Computed values

According to r²SCAN with HSE06 band edges, the Co<sub>Al</sub> defect in ordered In<sub>0.25</sub>Al<sub>0.75</sub>P (P-43m, cubic) (alloy with ordered site occupancies, growth conditions best suited to forming the defect, μ_Co − μ_Co(elemental) = -0.53 eV, μ_Al − μ_Al(elemental) = -0.98 eV) (remark: not checked against measurements) has an E<sub>form</sub> at the VBM (q = +2) of 1.64 eV, an E<sub>form</sub> at the VBM (q = +1) of 1.56 eV, an E<sub>form</sub> at the VBM (q = 0) of 2.00 eV, an E<sub>form</sub> at the VBM (q = -1) of 2.74 eV, an E<sub>form</sub> at the VBM (q = -2) of 5.21 eV and an energy of defect formation with the Fermi level at the gap centre of 1.54 eV.
According to RPBE//rev-vdW-DF2, the reaction IrCl(CO)3* → Ir(CO)3* + Cl* on Si-terminated IrSi(011) (axes b < a < c) precovered with 10.2 H per nm² (1.57 nm² cell) (remark: the layer rearranges into a higher form than its reference, and a lower one may exist) has a transition-state energy relative to the adsorbed reactant of 0.78 eV and a ΔE<sub>a</sub>,app (covered − clean), with gas-phase reference states of 1.32 eV.
According to PBEsol on HSE06 geometries, the H<sub>i</sub>-Zr<sub>Al</sub> associate in wurtzite AlN (P6<sub>3</sub>mc, hexagonal) (charge -1, spin 1/2, about Cs symmetry, nucleus: Al with 4 N at 1.81 to 1.90 Å, 3.23 Å from the atom with the most spin, mean of 2 alike) has a net spin within the atom's Voronoi cell of 0.014 electrons.
At the HSE06 on r²SCAN geometries level, an O atom (bonded to 2 Ga and 1 Zn; 1.92 Å from the defect) at interstitial H (charge +1; as a hydroxyl; nearest metals Ga at 2.4 Å, Ga at 2.4 Å, Ga at 2.8 Å, Zn at 2.9 Å and Ga at 3.0 Å) in amorphous Ga-Zn-O with Ga:Zn = 5:1 (remark: such values missed their lab check; a learned potential made the glass) shows a ¹⁷O C_Q of 4.93 MHz.
At the rev-vdW-DF2//r²SCAN+rVV10 level, the ligand transfer F* + AlCl(CH3)2 → CH3* + AlFCl(CH3), which hands CH3 to a top Ti atom (originally bonded to 4 O and 2 F) on anatase TiO<sub>2</sub>(101) covered with 10.3 F per nm² (periodic surface cell, 1.16 nm² in area) (remark: r2SCAN+rVV10 missed its lab check on barriers; a higher saddle may lie on the way; its electronic state is in doubt; the path was followed in a higher electronic state) shows an activation energy E<sub>a</sub>, referenced to the adsorbed state of 0.70 eV.
According to PBEsol ΔSCF on r²SCAN+rVV10 geometries, a C atom (in CH3O; bonded to 3 H and O) of the adsorbed product of the step MeOH → OMe* + H* (MeOH dissociates at a bond to H) on W(110), with half a layer of O in threefold hollows (2×1) (coverage 0.88 per nm²) (remark: not checked against measurements; the product may have lower forms) has a core-level C 1s binding-energy shift (relative to C bonded to 3 H and O in gaseous MeOH, after adding the adsorbate-free surface's work function) of -1.30 eV.
At the binary-encounter-Bethe (BEB) theory on G0W0 levels//ωB97X-D3(BJ) level, gaseous GaH3(NMe3) (name: trihydrido(trimethylamine)gallium) (remark: not checked against measurements) shows a ⟨σ<sub>ion</sub> v⟩ for Maxwellian electrons at kT_e = 2 eV of 3.8e-16 m³/s, a ⟨σ<sub>ion</sub> v⟩ for Maxwellian electrons at kT_e = 3 eV of 3.1e-15 m³/s, a ⟨σ<sub>ion</sub> v⟩ for Maxwellian electrons at kT_e = 5 eV of 2e-14 m³/s and a ⟨σ<sub>ion</sub> v⟩ for Maxwellian electrons at kT_e = 10 eV of 1.1e-13 m³/s.
At the PBEsol (partly with r²SCAN force constants) + T-matrix and Boltzmann transport level, Er on Ga's site in ZnInGaO4 (R3m) (ordered model, neutral, 1e20 defects/cm³, 300 K, relaxation-time approximation) (remark: the same calculation in r2SCAN missed its lab check; the real, disordered material conducts heat much less well) shows a MFP at the 50% point of the phonon thermal conductivity accumulation function of 200 nm.
At the r²SCAN ΔSCF on r²SCAN+rVV10 geometries level, a surface Al atom (bonded to 4 O; 2.4 Å below the adsorbate-free surface's top heavy atom) beside reacted ZrCl4 (split into Cl3Zr (on Al and O) and Cl (on Al)) on clean amorphous Al<sub>2</sub>O<sub>3</sub> (adsorbed at an areal density of 0.90/nm²) (remark: its lab check passed, but had no case like this; one small patch, and a learned potential made the glass; other products may be lower) shows a binding energy offset of the aluminum 2p3/2 photoemission peak from the substrate's own peak of 0.42 eV, an initial-state term of ΔE<sub>B</sub>(Al 2p3/2) relative to the substrate line of 0.38 eV and a final-state (screening) contribution to the Al 2p3/2 binding energy shift from the substrate line of 0.04 eV.
At the LDA level, a bilayer of GaSe-type GaInSe2 (Se-Ga-In-Se from the bottom) on ZrSe2 in AbC BccB stacking (anion positions in capital letters, lowest plane first, strained to remove the lattice mismatch) (remark: not checked against measurements) shows a theoretical band gap E<sub>g</sub> of 0.42 eV.
According to r²SCAN on PBEsol geometries, Cr on Nb's site at the 1/2⟨111⟩ screw dislocation in Nb (Im-3m) (Burgers vector 1/2⟨111⟩, line along ⟨111⟩, one defect per 8.5 Å of line) (remark: this method missed its lab check in other metals; relaxed with another moment than this method's; only the best place tried, as it's hardly bound or is repelled) has a dislocation binding energy E<sub>b</sub> (E<sub>b</sub> > 0 means attraction) of -0.02 eV.
At the optB88-vdW//rev-vdW-DF2 level, the reaction Si3H8* → SiH3SiHSiH3* + H* on Ru/Si-terminated CsCl-type RuSi(110) precovered with 12.3 O per nm² (0.97 nm² cell) (remark: the same calculation in rev-vdW-DF2 missed its lab check on clean surfaces' barriers; the layer has a lower arrangement that the search missed; the barrier may be too high, as the path starts above the reactants' lowest state; the surface itself rearranges; counts from the reactant's rearranged layer; the top may be too high, as its layer is in a higher form than the reactant's; the search may have missed a lower arrangement of the layer; may include a further rebuilding of the surface; a lower path, on which other bonds change too, may exist; any barrier to entering the layer is left out) shows an energy of the activated complex relative to the reactant in the gas phase of -0.01 eV.
According to harmonic transition-state theory on rev-vdW-DF2, the surface step Al(CH<sub>3</sub>)<sub>3</sub>* + Ti(CH<sub>3</sub>)Cl<sub>3</sub>* → Al(CH<sub>3</sub>)<sub>3</sub>Cl* + Ti(CH<sub>3</sub>)Cl<sub>2</sub>* on the aluminum-terminated (110) face of Al<sub>3</sub>Ti (remark: this method missed its lab check on barriers; the program warned about an electronic state; only an estimate, as no saddle converged; further bonds break past the saddle) has a base-10 logarithm of the per-site forward rate constant in s⁻¹ at 200 °C and unit coverages of -1.1, a base-10 logarithm of the per-site forward rate constant in s⁻¹ at 300 °C and unit coverages of 1.6, a base-10 logarithm of the per-site forward rate constant in s⁻¹ at 400 °C and unit coverages of 3.4 and a log10 k<sub>b</sub> (s⁻¹ per site, unit coverages) at 300 °C of 5.8.
According to ωB97X-D3(BJ), the product complex of the gas-phase silylation Nb(N(CH<sub>3</sub>)<sub>2</sub>)5 + Si<sub>2</sub>H<sub>6</sub> → Nb(N(CH<sub>3</sub>)<sub>2</sub>)4(SiH<sub>3</sub>) + SiH<sub>3</sub>N(CH<sub>3</sub>)<sub>2</sub> (spin singlet) has a r(Nb–N) of the scissile bond of 4.38 Å, a Nb-N MBO (bond broken on reaction) of 0.00, an interatomic distance for the Si–Si bond that undergoes cleavage of 3.82 Å, a Mayer bond order of the silicon–silicon bond that breaks during the reaction of 0.00, a distance between the Nb and Si atoms that become bonded in the reaction of 2.61 Å and a Nb–Si Mayer BO (bond made in the reaction) of 0.96.
At the HSE06 level, polar Pca2₁ HfO<sub>2</sub> with cation-site fractions of 3.12% Mg and 6.25% Nb (stress-free, Hf<sub>29</sub>Nb<sub>2</sub>MgO<sub>64</sub> SQS supercell, one configuration) shows a mean static k value at fixed strain of 22.0, a low-frequency dielectric constant along [100], the long axis, at constant strain of 19.2, an ε<sub>b</sub> at fixed strain (static) of 24.1 and a static relative permittivity ε<sub>r</sub> along the polar c-axis at constant strain of 22.7.
At the ωB97M-V/SMD//B3LYP-D4 with no outer waters level, [MoO(H<sub>2</sub>PO<sub>4</sub>)(OH)<sub>2</sub>(H<sub>2</sub>O)<sub>2</sub>] dissolved in water (distorted octahedral, doublet, ligand bound by 1 phosphoryl O, protonated at phosphoryl O ×2; ligand, in any protonation state: phosphate) shows an IAO partial charge of Mo of 1.81 e, an intrinsic atomic orbital (IAO) charge of the H<sub>2</sub>PO<sub>4</sub> ligand of -0.73 e, an average intrinsic atomic orbital (IAO) charge per coordinated water molecule of 0.14 e, a mean partial charge per coordinated hydroxide in the intrinsic atomic orbital basis of -0.41 e, a net charge on the oxo O atom from IAO population analysis of -0.54 e and a max q<sub>IAO</sub>(H) of 0.449 e.
At the HSE06 level, a Si dangling bond (backed by three Si, a centre of the Pb family) near the interface of SiO<sub>2</sub> on Si<sub>0.75</sub>Ge<sub>0.25</sub>(110) strained to the silicon lattice (0.7 Å into the Si0.75Ge0.25 from interface 2, total charge 0, reaction: Si-H + HF → Si-F + H2) (remark: one path at one site in one model; an end point may not be fully relaxed; the path dips below its start; not checked against measurements) shows a reactant-state energy measured from the neutral passivated site and a gas-phase HF molecule at infinite separation of 0.67 eV.
According to r2SCAN, a Ga atom (bonded to 4 O; 3.37 Å from the defect) at interstitial H (charge -1; as a hydroxyl; nearest metals Ga at 2.3 Å, Zn at 2.4 Å, Zn at 2.6 Å, Zn at 2.7 Å and Zn at 2.9 Å) in amorphous Ga-Zn oxide (Ga:Zn = 1:1) (remark: such values missed their lab check; a learned potential made the glass; metals trap two of the electrons; the sign means little, as η is near 1) has a ⁷¹Ga quadrupolar coupling constant C_Q of 8.4 MHz and a quadrupolar asymmetry of 0.98.
According to rev-vdW-DF2, Al(CH<sub>3</sub>)<sub>3</sub> on NiAl(110) with mixed Al/Ni termination and an iPr-dad precoverage of 1.2 per nm² (1.64 nm² cell, iPr-dad: 1,4-diisopropyl-1,4-diazabutadiene) (remark: this method missed its lab check on clean surfaces) has an adsorption energy E<sub>ads</sub> (negative = bound) of -1.02 eV.
According to LAK on r²SCAN geometries, an H atom (of a hydroxyl; nearest O at 0.988 and 1.74 Å; its O has In at 2.14 Å (which has 6 O), In at 2.40 Å (5 O)) at an O vacancy holding two H (charge +2; as one H on metal and a hydroxyl; the missing O was bonded to 2 In and 1 Ga; nearest metals Ga at 1.8 Å, In at 2.3 Å, In at 2.4 Å, Zn at 3.4 Å and Zn at 3.7 Å) in amorphous In-Ga-Zn oxide (In:Ga:Zn = 5:1:6) (remark: such values missed their lab check, which had only other elements; a learned potential made the glass) has a C_Q(²H) of 0.220 MHz and a quadrupolar asymmetry of 0.07.
At the r2SCAN level, a Ga atom (bonded to 4 O; 3.69 Å from the defect) at an O vacancy with one H 2.2 Å away (charge -1; as H on metal; the missing O was bonded to 2 In and 2 Ga; the metals nearest to the vacant site are In at 1.5 Å, Zn at 1.7 Å, In at 2.3 Å, Ga at 2.8 Å and Ga at 3.7 Å) in In-Ga-Zn oxide (amorphous, 4:2:3 metal atomic ratio) (remark: not checked against measurements; a learned potential made the glass; metals trap two of the electrons, and in HSE06 such forms are almost never as stable as charge +1; without the cell's charged background, about 0.2 eV higher per unit of positive charge; with the core hole its sign may differ) shows an initial-state ΔBE(Ga 1s) vs. the Ga mean in the defect-free film of 0.06 eV and a change in the atom's initial-state Ga 1s binding energy on introducing the defect of 0.01 eV.
At the RPBE on rescaled r²SCAN geometries level, a substrate-free layer, 3.1 nm thick, parallel to the (111) plane of TiSi<sub>2</sub> (titanium silicide) (Fddd, orthorhombic) (a < b < c, 50 atomic layers thick, both surfaces Si-terminated, cut 0.28 Å above the next Si plane, T = 300 K, transport along [10-1]) (remark: not checked against measurements; partly reconstructed from the ideal cut) shows a ballistic conductance per width G/W at -0.2 eV relative to the Fermi level of 19.6 G₀/nm, a ballistic conductance per width G/W at -0.1 eV relative to the Fermi level of 19.0 G₀/nm, a ballistic conductance per width G/W at +0.1 eV relative to the Fermi level of 15.4 G₀/nm and a ballistic conductance per width G/W at +0.2 eV relative to the Fermi level of 14.0 G₀/nm.
According to r²SCAN+rVV10 + harmonic transition-state theory on rescaled r²SCAN geometries and vibrations, F diffusing interstitially in TaN (tantalum nitride) (P-62m, hexagonal) (kick-out of N by F, fastest direction, nearly isotropic) (remark: not checked against measurements; a lower path may have been missed) has a log₁₀ D (D in m²/s) at 100 °C of -67.6, a log₁₀ D (D in m²/s) at 400 °C of -40.0, a log₁₀ D (D in m²/s) at 800 °C of -27.2, an activation energy for diffusion from the Arrhenius slope at 400 °C of 4.59 eV and a base-10 logarithm of the Arrhenius prefactor for diffusion in m²/s at 400 °C of -5.6.
At the PBEsol (partly with r²SCAN force constants) + T-matrix and Boltzmann transport level, Sr on In's site in zinc-blende InP (F-43m) (charge -1, no free-carrier scattering, 1e20 defects/cm³) (remark: the same calculation in r2SCAN missed its lab check on dopants that give free carriers) shows a mean inverse phonon lifetime at 0.5 THz from the defect mass difference alone of 0.0034 ns⁻¹, a mean inverse phonon lifetime at 1 THz from the defect mass difference alone of 0.077 ns⁻¹, a mean inverse phonon lifetime at 1.5 THz from the defect mass difference alone of 0.91 ns⁻¹, a mean inverse phonon lifetime at 2 THz from the defect mass difference alone of 6.7 ns⁻¹ and a mean inverse phonon lifetime at 3 THz from the defect mass difference alone of 2.4 ns⁻¹.
According to rev-vdW-DF2, the band of the Hf-O stretch of O bonded to Hf and La (mixed with the motion of the slab's own bonds; one mode per cell) at the reacting site after the step La-O-H* + Hf(NMe2)4 → La-O-Hf(NMe2)3* + HNMe2 (earlier: LaCp3 binds at O-H and loses Cp as CpH, then H2O replaces the grafted group's Cp with OH, releasing CpH (twice)) on α-cristobalite SiO<sub>2</sub>(101) surface with 4.9 single silanol groups per nm² (computational cell 1.6 nm² in area) (remark: not checked against measurements; other bonds also changed, which the equation doesn't show; the product may have lower forms; less sure, as it couples to atoms that were held) has an infrared band strength per cell for out-of-plane polarisation of 140 km/mol.
According to r2SCAN, Si at the Σ9 (114)[1-10] symmetric tilt grain boundary in fcc Cu (substituting for Cu, 3.69 solute atoms per nm²) (remark: a lower structure may exist) has a minimum Si-Cu distance of 2.37 Å, a minimum Si-Si internuclear distance of 2.53 Å, a QTAIM (Bader) atomic charge of the Si solute of 0.13 e and a dilation normal to the GB plane relative to the clean GB of 0.03 Å.
According to r²SCAN on HSE06 geometries, Cl on O's site in cubic Y2O3 (Ia-3) (charge -1, spin 1, about C1 symmetry, nucleus: Y with 5 O at 2.17 to 2.38 Å and 1 Cl at 2.64 Å, 3.96 Å from the atom with the most spin) (remark: hardly checked against measurements for such a metal; the orbital term is left out, and may be large; the isotropic part lacks core polarization) has an isotropic part of the ⁸⁹Y hyperfine tensor of -34.4 MHz and an anisotropic ⁸⁹Y hyperfine parameter b (A∥ = a + 2b) of -1.90 MHz.
At the DD-PBE0 on HSE06 geometries level, the Ir<sub>Sn</sub> defect in cassiterite (SnO<sub>2</sub>) (charge +1, spin 1, about D2h symmetry, nucleus: O with 1 Ir at 1.94 Å and 2 Sn at 2.15 Å, 1.94 Å from the atom with the most spin, mean of 2 alike) shows a ¹⁷O Fermi contact term of -4.89 MHz, an axial component of the ¹⁷O hyperfine tensor, (A∥ − A<sub>iso</sub>)/2 of -8.42 MHz, a ¹⁷O quadrupole coupling constant of 5.97 MHz and a net spin within the atom's Voronoi cell of 0.151 electrons.
According to PBEsol ΔSCF on HSE06 geometries, an N atom (bonded to 1 H at 1.03 Å and 3 Si at 1.88 to 1.90 Å; bonded to the added H; 0.8 Å into the 4H-SiC from the interface) at interstitial H (charge +1; at the interface) in a stack of model of the nitrided SiO<sub>2</sub>–4H-SiC(11-20) interface (remark: atoms' shifts narrowly missed their lab check; one small model of the interface) has a N 1s BE (vs. 4H-SiC VBM, calibrated to one measured line) of 399.36 eV.
At the RPBE//rev-vdW-DF2 level, the NH<sub>3</sub>* + Br* → NH<sub>2</sub>* + HBr* step on Sc/Si-terminated ScSi(010) in the c < a < b axis setting (remark: a lower minimum lies just before the saddle) shows an activation energy E<sub>a</sub> (reference: reactants adsorbed separately) of 2.61 eV.
According to LAK on r²SCAN geometries, an O atom (of a hydroxyl; neighbours Zn at 2.07 Å (which has 4 O), Zn at 2.07 Å (4 O), In at 2.26 Å (6 O); H at 0.967 Å; 0.97 Å from the defect) at an O vacancy holding two H (charge +2; as one H on metal and a hydroxyl; the missing O was bonded to 4 In; nearest metals In at 2.1 Å, In at 2.3 Å, In at 2.3 Å, In at 2.6 Å and Ga at 3.5 Å) in amorphous In-Ga-Zn oxide (In:Ga:Zn = 3:1:2) (remark: such values missed their lab check; a learned potential made the glass) has a ¹⁷O C_Q of -6.79 MHz and a quadrupolar asymmetry of 0.43.
According to r²SCAN+rVV10//rev-vdW-DF2, HI* → H* + I* on I-precovered Mo(321) (6.3 I atoms/nm²) (slab area 1.11 × 10⁻¹⁴ cm² per cell) (remark: the same calculation in rev-vdW-DF2 missed its lab check on clean surfaces' barriers; an adsorbed state may be short-lived) has a transition-state energy relative to the adsorbed reactant of 0.09 eV.